HSE06 run on Au5Ag6Cu (001) surface (Immm), 12.0 Å thick layer (remark: doubtful: it includes the strain energy of another functional's geometry) finished: surface energy per unit area = 0.87 J m⁻²
GGA-PBEsol run on Cu2Sn3 (0001) surface (R-3c), 5.2 Å thick layer finished: surface energy per unit area = 0.90 J m⁻²
vdW-DF-cx run on SrMg4 (I4/m), (100) surface, 10.8 Å film (remark: doubtful: it includes the strain energy of another functional's geometry) finished: surface energy per unit area = 0.76 J m⁻²
r2SCAN+D3(BJ)-ATM run on Sc3BiTe2 (110) surface (I4/mmm), 11.7 Å thick layer finished: surface energy per unit area = 0.48 J m⁻²